Computed values

Q: What does HSEsol give for TaNb6Mo2 (C2/m)?
A: The density of states within about 0.2 eV of the Fermi level is 0.912 states/eV per atom.

Task: estimate the GGA-PBEsol result for a (110)-oriented MnFe4PtNi4 surface (P4mm) (thickness t = 5.4 Å).
Answer: density of states within about 0.2 eV of the Fermi level 0.962 states/eV per atom, spin polarisation near the Fermi level -52.70 % and largest spin moment on one atom 3.946 μB